Computed values

Crystal	Case	Method	Remark	Energy of the crystal that it was cut from relative to the bulk monoclinic (P21/c) phase [meV per cation]
freestanding Hf0.5Zr0.5O2 membrane with (110) faces and 6 cation layers, derived from the tetragonal P42/nmc polymorph	indexing cell 3.6 × 3.6 × 5.2 Å, alternate-plane Hf/Zr order, substitution per face: 1 NH for O per 26 Å²	HSE06 on r2SCAN+rVV10 geometries	not checked against measurements	124.8
freestanding HfO2 membrane with (100) faces and 8 cation layers, derived from the tetragonal P42/nmc polymorph	indexed with a = 3.6 Å, b = 3.6 Å, c = 5.2 Å, (2×1) surface cell, unpassivated	LDA on r2SCAN+rVV10 geometries	not checked against measurements	114.6
free-standing (101) slab of polar orthorhombic (Pca21) ZrO2 with 8 cation layers	P ∥ c, 2 H2O(ads) per face, 37 Å² cell	r2SCAN+rVV10	not checked against measurements	34.8